Calculated properties

crystal	functional	bulk elastic modulus [GPa]	expt.
monticellite (CaMgSiO4)	vdW-DF3-opt2	107	bulk modulus = 113 GPa (monticellite, single crystal, pressure derivative assumed 4, static compression XRD)